Computed values

Q: What does hybrid DFT (HSE06) give for Ge on Ga's site next to Mn on Ga's site in wurtzite GaN (P63mc) (in its lowest form at each charge) (remark: the pair may not be bound; not checked against measurements)?
A: The lowest principal value of the elastic dipole (positive if it expands the crystal) (charge +2, Fermi level at the valence band top) is -6.2 eV, the middle principal value of the elastic dipole (positive if it expands the crystal) (charge +2, Fermi level at the valence band top) is -0.5 eV and the highest principal value of the elastic dipole (positive if it expands the crystal) (charge +2, Fermi level at the valence band top) is 5.8 eV.

Q: What does DFT (r2SCAN) give for Ta on Hf's site next to Y on Hf's site in HfO2 (Pca21) (in its lowest form at each charge) (remark: the supercell may bias an open shell's anisotropy; not checked against measurements)?
A: The lowest principal value of the elastic dipole (positive if it expands the crystal) (charge -1, Fermi level at the valence band top) is 4.5 eV, the middle principal value of the elastic dipole (positive if it expands the crystal) (charge -1, Fermi level at the valence band top) is 10.0 eV and the highest principal value of the elastic dipole (positive if it expands the crystal) (charge -1, Fermi level at the valence band top) is 11.9 eV.